Formula	Symmetry	Case	Functional	Remark	Substitution energy [eV]
2H-WSe2	P63/mmc	Bi substituting for Se, 1 in 16	MACE-MPA-0+D3(BJ) (machine-learned potential)	-	1.8
In3GaSe4	P3m1	P substituting for Se (site 2 of 4), 1 in 16	PBE+D3(BJ)	-	1.7
diamond (carbon)	-	substitutional arsenic, 1/54 substitution	PET-MAD-S 1.6 (machine-learned potential)	-	6.5
ordered Ga0.5Al0.5Sb0.5As0.5	R3m, No. 160	selenium dopant on an antimony site, 1/7 substitution	PET-MAD-S 1.6 (machine-learned potential)	-	-0.7
MoVS4	P-6m2	W substituting for Mo, 1 in 4	vdW-DF	doubtful: it includes the strain energy of another functional's geometry	0.2
LaOH	P4/nmm	As substituting for O, 1 in 8	SevenNet-l3i5 (machine-learned potential)	-	5.9
In6SbAs2P3	P31m, No. 157	tin dopant on an indium site (next to 2 As, 1 P and 1 Sb), 1/18 substitution	PBE	doubtful	0.6
HfGeO4	C2/c	V substituting for Hf, 1 in 4	r²SCAN	doubtful: it includes the strain energy of another functional's geometry	5.4
face-centered cubic cobalt	-	substitutional silver, 1/27 substitution	PBE	-	1.5
ordered HgS0.25Te0.75	I-42m, No. 121	phosphorus dopant on a sulfur site, 1/4 substitution	PET-OMAD-S (machine-learned potential)	-	0.9
In2GaAl3N6	Cm, No. 8	oxygen dopant on a nitrogen site (next to 3 Al and 1 In), 1/18 substitution	PBEsol+D3(BJ)	doubtful: it includes the strain energy of another functional's geometry	-1.0
YSc5In2N8	R3m, No. 160	sulfur dopant on a nitrogen site (site 7 of 8), 1/24 substitution	PBE	-	0.6